trigonal ScBiTeO6 in P-31c, No. 163; r2SCAN meta-GGA; O NQCC (absolute value): 6.68 MHz; highest O NQR frequency: 1.94 MHz
tetragonal MgLaPH2 in P4mm, No. 99; r2SCAN meta-GGA; Mg NQCC (absolute value): 5.85 MHz; highest Mg NQR frequency: 1.76 MHz; electric field gradient Vzz at P: 2.84 ×10²¹ V/m²; P quadrupolar asymmetry parameter ηQ: 0.00; electric field gradient Vzz at H: 0.32 ×10²¹ V/m²; H quadrupolar asymmetry parameter ηQ: 0.39
hexagonal Cu3Pt2Sr in P6/mmm, No. 191; r2SCAN meta-GGA; Cu NQCC (absolute value): 29.2 MHz; highest Cu NQR frequency: 14.6 MHz
orthorhombic InSr2GeTe5 in Cmc21, No. 36; r2SCAN+rVV10; Ge NQCC (absolute value): 29.8 MHz; highest Ge NQR frequency: 4.97 MHz
ScGa2MoO6 in C2/c; r2SCAN+U; Ga NQCC (absolute value): 14.4 MHz; highest Ga NQR frequency: 7.71 MHz; electric field gradient Vzz at Mo: -4.27 ×10²¹ V/m²; Mo quadrupolar asymmetry parameter ηQ: 0.34; Mo NQCC (absolute value): 2.27 MHz; highest Mo NQR frequency: 0.666 MHz
orthorhombic Cu2Mg5La in Immm, No. 71; r2SCAN meta-GGA; Cu NQCC (absolute value): 2.26 MHz; highest Cu NQR frequency: 1.13 MHz
trigonal CrCoTeO6 in P-31c, No. 163; r2SCAN+U; O NQCC (absolute value): 5.48 MHz; highest O NQR frequency: 1.48 MHz
Mg7Ni2Cu2 in C2/m; r2SCAN meta-GGA; Cu NQCC (absolute value): 11.9 MHz; highest Cu NQR frequency: 6.38 MHz